Calculated properties

We ran r2SCAN on CaCuSiO4·H2O (P21/c) and found that its elastic constant C44 is 56.9 GPa, its elastic constant C55 is 35.3 GPa, its elastic constant C66 is 58.3 GPa, its elastic constant C15 is 2.9 GPa, its elastic constant C25 is 5.4 GPa and its elastic constant C35 is -14.8 GPa.
We ran r2SCAN on Al3Au2NiZr2Sc (No. 38) and found that its elastic constant C11 is 167 GPa, its elastic constant C12 is 123 GPa, its elastic constant C13 is 117 GPa, its elastic constant C22 is 193 GPa, its elastic constant C23 is 86.8 GPa and its elastic constant C33 is 208 GPa.
We ran r2SCAN on InAgPdY (No. 216) and found that its elastic constant C11 is 123 GPa, its elastic constant C12 is 85.5 GPa and its elastic constant C44 is 28.9 GPa.
When MnSnF6 (R-3) is calculated with r2SCAN+U, the elastic constant C15 is -4.5 GPa.
We ran r2SCAN+rVV10 on C16H10CdN6S2 (P-1) and found that its elastic constant C44 is 10.0 GPa, its elastic constant C55 is 9.9 GPa, its elastic constant C66 is 23.8 GPa, its elastic constant C14 is -6.5 GPa, its elastic constant C15 is 7.2 GPa and its elastic constant C16 is -27.0 GPa.
When Al2Ni9Hf (No. 123) is calculated with r2SCAN, the elastic constant C11 is 291 GPa, the elastic constant C12 is 149 GPa, the elastic constant C13 is 164 GPa, the elastic constant C33 is 270 GPa, the elastic constant C44 is 138 GPa and the elastic constant C66 is 130 GPa.
When axinite (Al2FeCa2HSi4BO16) is calculated with r2SCAN+U, the elastic constant C44 is 69.9 GPa, the elastic constant C55 is 65.8 GPa, the elastic constant C66 is 83.0 GPa, the elastic constant C14 is -10.7 GPa, the elastic constant C15 is -3.8 GPa and the elastic constant C16 is -0.2 GPa.
We ran r2SCAN on Zn4Au2Ba3 (No. 12) and found that its elastic constant C44 is 10.0 GPa, its elastic constant C55 is 12.7 GPa, its elastic constant C66 is 9.5 GPa, its elastic constant C15 is -5.1 GPa, its elastic constant C25 is -6.3 GPa and its elastic constant C35 is -5.5 GPa.